Calculated properties

Within r2SCAN+rVV10, amorphous Ge48Se52 (remark: a learned potential made the glass; this method failed its lab check; its conductivities tend to be low) is found to have a thermal conductivity (Allen-Feldman, 300 K) of 0.203 W m⁻¹ K⁻¹ and a thermal diffusivity κ/(ρc) at 300 K of 0.137 mm²/s. a-Te0.58Ge0.27In0.15 was studied in r2SCAN+rVV10 (remark: a learned potential made the glass; this method failed its lab check; its conductivities tend to be low), where its thermal conductivity (Allen-Feldman, 300 K) equals 0.146 W m⁻¹ K⁻¹ and its thermal diffusivity κ/(ρc) at 300 K equals 0.119 mm²/s. Within r2SCAN+rVV10, a-Hf0.6Zr0.28Si0.12Ox (remark: a learned potential made the glass; this method failed its lab check; its conductivities tend to be low) is found to have a thermal conductivity (Allen-Feldman, 300 K) of 0.841 W m⁻¹ K⁻¹ and a thermal diffusivity κ/(ρc) at 300 K of 0.336 mm²/s. a-Te-Sb (30 at.% Sb, balance Te) was studied in r2SCAN+rVV10 (remark: a learned potential made the glass; this method failed its lab check; its conductivities tend to be low), where its thermal conductivity (Allen-Feldman, 300 K) equals 0.161 W m⁻¹ K⁻¹ and its thermal diffusivity κ/(ρc) at 300 K equals 0.141 mm²/s. amorphous hafnium oxynitride (HfO0.8N0.8) was studied in r2SCAN+rVV10 (remark: a learned potential made the glass; this method failed its lab check; its conductivities tend to be low), where its thermal conductivity (Allen-Feldman, 300 K) equals 0.826 W m⁻¹ K⁻¹ and its thermal diffusivity κ/(ρc) at 300 K equals 0.338 mm²/s. a-Si0.5Al0.25P0.25O2 was studied in r2SCAN+rVV10 (remark: a learned potential made the glass; this method failed its lab check; its conductivities tend to be low), where its thermal conductivity (Allen-Feldman, 300 K) equals 0.864 W m⁻¹ K⁻¹ and its thermal diffusivity κ/(ρc) at 300 K equals 0.486 mm²/s. a-C0.57Si0.28O0.1H0.05 (density 2.458 g/cm³) was studied in r2SCAN+rVV10 (remark: a learned potential made the glass; this method failed its lab check; its conductivities tend to be low), where its thermal conductivity (Allen-Feldman, 300 K) equals 1.01 W m⁻¹ K⁻¹ and its thermal diffusivity κ/(ρc) at 300 K equals 0.533 mm²/s. a-Ge-Te-In (30 at.% Te and 20 at.% In, balance Ge) was studied in r2SCAN+rVV10 (remark: a learned potential made the glass; this method failed its lab check; its conductivities tend to be low), where its thermal conductivity (Allen-Feldman, 300 K) equals 0.202 W m⁻¹ K⁻¹ and its thermal diffusivity κ/(ρc) at 300 K equals 0.143 mm²/s. Within r2SCAN+rVV10, a-Si0.51Al0.27Ca0.22O1.65 (remark: a learned potential made the glass; this method failed its lab check; its conductivities tend to be low) is found to have a thermal conductivity (Allen-Feldman, 300 K) of 0.948 W m⁻¹ K⁻¹ and a thermal diffusivity κ/(ρc) at 300 K of 0.467 mm²/s. Within r2SCAN+rVV10, amorphous Sb16S84 (remark: a learned potential made the glass; this method failed its lab check; its conductivities tend to be low) is found to have a thermal conductivity (Allen-Feldman, 300 K) of 0.150 W m⁻¹ K⁻¹ and a thermal diffusivity κ/(ρc) at 300 K of 0.111 mm²/s. Within r2SCAN+rVV10, a-InZnSnOx (In:Zn:Sn = 64:22:14) (remark: a learned potential made the glass; this method failed its lab check; its conductivities tend to be low) is found to have a thermal conductivity (Allen-Feldman, 300 K) of 0.793 W m⁻¹ K⁻¹ and a thermal diffusivity κ/(ρc) at 300 K of 0.314 mm²/s. a-Sb0.54Se0.31Ge0.15 was studied in r2SCAN+rVV10 (remark: a learned potential made the glass; this method failed its lab check; its conductivities tend to be low), where its thermal conductivity (Allen-Feldman, 300 K) equals 0.161 W m⁻¹ K⁻¹ and its thermal diffusivity κ/(ρc) at 300 K equals 0.121 mm²/s. a-SnInOx (Sn:In = 57:43) was studied in r2SCAN+rVV10 (remark: a learned potential made the glass; this method failed its lab check; its conductivities tend to be low), where its thermal conductivity (Allen-Feldman, 300 K) equals 0.792 W m⁻¹ K⁻¹ and its thermal diffusivity κ/(ρc) at 300 K equals 0.325 mm²/s. Within r2SCAN+rVV10, amorphous aluminum silicon oxynitride (Al0.58Si0.42O0.684N0.684) (remark: a learned potential made the glass; this method failed its lab check; its conductivities tend to be low) is found to have a thermal conductivity (Allen-Feldman, 300 K) of 1.34 W m⁻¹ K⁻¹ and a thermal diffusivity κ/(ρc) at 300 K of 0.595 mm²/s. Within r2SCAN+rVV10, a-Zr0.58La0.25Hf0.17O1.88 (remark: a learned potential made the glass; this method failed its lab check; its conductivities tend to be low) is found to have a thermal conductivity (Allen-Feldman, 300 K) of 0.859 W m⁻¹ K⁻¹ and a thermal diffusivity κ/(ρc) at 300 K of 0.363 mm²/s. amorphous Si93Zr7 oxynitride with 62% N was studied in r2SCAN+rVV10 (remark: a learned potential made the glass; this method failed its lab check; its conductivities tend to be low), where its thermal conductivity (Allen-Feldman, 300 K) equals 1.14 W m⁻¹ K⁻¹ and its thermal diffusivity κ/(ρc) at 300 K equals 0.572 mm²/s. a-Se0.76Ge0.18Sb0.06 was studied in r2SCAN+rVV10 (remark: a learned potential made the glass; this method failed its lab check; its conductivities tend to be low), where its thermal conductivity (Allen-Feldman, 300 K) equals 0.139 W m⁻¹ K⁻¹ and its thermal diffusivity κ/(ρc) at 300 K equals 0.108 mm²/s. amorphous Sn15Te85 was studied in r2SCAN+rVV10 (remark: a learned potential made the glass; this method failed its lab check; its conductivities tend to be low), where its thermal conductivity (Allen-Feldman, 300 K) equals 0.162 W m⁻¹ K⁻¹ and its thermal diffusivity κ/(ρc) at 300 K equals 0.140 mm²/s. Within r2SCAN+rVV10, a-Bi0.58Nb0.35Ti0.07O1.88 (remark: a learned potential made the glass; this method failed its lab check; its conductivities tend to be low) is found to have a thermal conductivity (Allen-Feldman, 300 K) of 0.599 W m⁻¹ K⁻¹ and a thermal diffusivity κ/(ρc) at 300 K of 0.279 mm²/s. Within r2SCAN+rVV10, a-Se0.93Ga0.07 (remark: a learned potential made the glass; this method failed its lab check; its conductivities tend to be low) is found to have a thermal conductivity (Allen-Feldman, 300 K) of 0.140 W m⁻¹ K⁻¹ and a thermal diffusivity κ/(ρc) at 300 K of 0.108 mm²/s. Within r2SCAN+rVV10, a-Si0.37La0.36Hf0.27O1.82 (remark: a learned potential made the glass; this method failed its lab check; its conductivities tend to be low) is found to have a thermal conductivity (Allen-Feldman, 300 K) of 0.627 W m⁻¹ K⁻¹ and a thermal diffusivity κ/(ρc) at 300 K of 0.296 mm²/s. a-Nb0.35Ta0.24Ti0.16Te0.25O2.29 was studied in r2SCAN+rVV10 (remark: a learned potential made the glass; this method failed its lab check; its conductivities tend to be low), where its thermal conductivity (Allen-Feldman, 300 K) equals 0.662 W m⁻¹ K⁻¹ and its thermal diffusivity κ/(ρc) at 300 K equals 0.305 mm²/s. a-Se0.63As0.15Ge0.12Te0.1 was studied in r2SCAN+rVV10 (remark: a learned potential made the glass; this method failed its lab check; its conductivities tend to be low), where its thermal conductivity (Allen-Feldman, 300 K) equals 0.134 W m⁻¹ K⁻¹ and its thermal diffusivity κ/(ρc) at 300 K equals 0.106 mm²/s. a-Zn0.61Sn0.32Al0.07O1.35 was studied in r2SCAN+rVV10 (remark: a learned potential made the glass; this method failed its lab check; its conductivities tend to be low), where its thermal conductivity (Allen-Feldman, 300 K) equals 0.808 W m⁻¹ K⁻¹ and its thermal diffusivity κ/(ρc) at 300 K equals 0.304 mm²/s.